Simulation summary

Within HSE12s, Ge$_{3}$La$_{4}$Sn (Cm) (-3% biaxial strain in the (010) plane) is found to have a density of states within about 0.2 eV of the Fermi level of 0.758 states/eV per atom, an energy relative to the unstrained cell of 24.96 meV/atom and a mean in-plane stress, positive in tension of -4.764 GPa.
Within MACE-MPA-0 (machine-learned potential), CdRhNiSn (F-43m) (remark: without LO-TO splitting) is found to have a highest zone-center phonon frequency of 155 cm-1.
Within rVV10, MoSe$_{3}$TeZr (P3m1) is found to have a formation energy of -0.74 eV/atom.
Mg2Rh3In (Cmmm) was studied in BEEF-vdW, where its density of states within about 0.2 eV of the Fermi level equals 0.436 states/eV per atom.
AlC$_{2}$PV$_{4}$ (P-6m2) was studied in PET-OMAD-S (machine-learned potential) (remark: without LO-TO splitting), where its highest zone-center phonon frequency equals 694 cm-1.
As$_{3}$PRh$_{6}$ (Fmm2) was studied in PBEsol (remark: doubtful: the cell and its end members may not have kept one structure), where its energy of mixing from Rh3P2 and Rh3As2 in the P-4m2 structure equals -3.689 meV/atom.
Within HLE16, Cd$_{2}$InNaS$_{4}$ (I-42m) is found to have a mean electron effective mass of 0.35 m_e.
C$_{6}$Hf$_{4}$MoNb (C2/m) was studied in PBEsol, where its density of states within about 0.4 eV of the Fermi level equals 0.266 states/eV per atom.
BePbSn$_{2}$Te$_{4}$ (P2/m) was studied in PBEsol, where its formation energy equals -0.12 eV/atom.
CdMgP$_{4}$Sn$_{2}$ (I-4) was studied in PBEsol, where its formation energy equals -0.20 eV/atom.
BaCaSr$_{2}$Te$_{4}$ (P2/m) (+1% biaxial strain in the (100) plane) was studied in PBEsol, where its energy relative to the unstrained cell equals 1.236 meV/atom and its mean in-plane stress, positive in tension equals 0.539 GPa.
Ag$_{3}$BrCl$_{3}$Na (P4/mmm) was studied in PBEsol, where its static dielectric constant equals 13.7.
Within RS-DDH, NiRe2O8 (P-3m1) (+3% biaxial strain in the (0001) plane, other dimensions held) is found to have a net magnetic moment of 0.18 μB/atom.
Within PET-OMat-S (machine-learned potential), O$_{3}$ZnZr (R-3) is found to have a shear modulus (Hill average) of 30.39 GPa, a Young's modulus (Hill average) of 85.32 GPa, an elastic constant C11 of 269.9 GPa, an elastic constant C12 of 154.5 GPa, an elastic constant C13 of 82.02 GPa and an elastic constant C33 of 196.6 GPa.
Within MACE-MPA-0 (machine-learned potential), L12 MnPt$_{3}$ (remark: without LO-TO splitting) is found to have a highest zone-center phonon frequency of 188 cm-1.
Within r2SCAN, Ge$_{4}$P$_{4}$Ru (P1) (+1.5% biaxial strain in the (001) plane) is found to have an energy relative to the unstrained cell of 5.723 meV/atom and a mean in-plane stress, positive in tension of 3.290 GPa.
Al$_{3}$AsP$_{2}$ (I-4m2) (+1% biaxial strain in the (001) plane) was studied in GFN1-xTB (tight binding), where its volume equals 21.7 Å³/atom.
Within MACE-MPA-0+D3(BJ) (machine-learned potential), Ag2In2SeSTe2 (P1) is found to have a shear modulus (Hill average) of 11.27 GPa, a Young's modulus (Hill average) of 31.21 GPa, a highest zone-centre vibration of the computed cell of 286.7 cm⁻¹, an energy of mixing from AgInSTe and AgInSeTe in the Cc structure of 0.170 meV/atom, a Poisson's ratio (Hill average) of 0.385 and a longitudinal speed of sound in a polycrystal of 3.248 km/s.
Ca$_{2}$O$_{8}$Sn$_{3}$ (C2/m) was studied in r2SCAN+D3(BJ), where its computed smallest direct gap equals 3.546 eV.
D019 GeMn$_{3}$ (+2.4% biaxial strain in the (0001) plane) was studied in PBEsol, where its volume equals 11.9 Å³/atom.
Within MACE-MPA-0 (machine-learned potential), RhSnSr (P4/nmm) is found to have an elastic constant C44 of 21.67 GPa, a Poisson's ratio (Hill average) of 0.273, a longitudinal speed of sound in a polycrystal of 3.256 km/s, a transverse speed of sound in a polycrystal of 1.818 km/s and an elastic Debye temperature of 200.0 K.
Cu$_{2}$PtRh (Cmmm) (on the lattice of PtAgCu2) was studied in OFR2, where its density of states within about 0.2 eV of the Fermi level equals 1.506 states/eV per atom, its mean Fermi velocity equals 2.578 10⁵ m/s, its spin polarisation near the Fermi level equals -9.88 % and its largest spin moment on one atom equals 0.212 μB.
Y2O2Se (P-3m1) (-2% uniaxial strain along [11-20]) was studied in PET-OMAD-S (machine-learned potential), where its volume equals 16.7 Å³/atom.
Within PBEsol, Al$_{4}$CoIr$_{2}$ (R-3m) is found to have a formation energy of -0.73 eV/atom.